Task: estimate the HSE06 hybrid DFT result for InGa3Te2Se2 [P3m1, trigonal].
Answer: theoretical largest spacing between adjacent energy levels near the Fermi level 1.175 eV and theoretical gap between the highest occupied and lowest unoccupied levels 1.175 eV

Q: What does PET-OMat-S (machine-learned potential) give for vanadium on the Mo site in TiMoTe4 [P-6m2, hexagonal] (1 of 4 replaced) (remark: doubtful: it includes the strain energy of another functional's geometry)?
A: The substitution energy is -0.1 eV.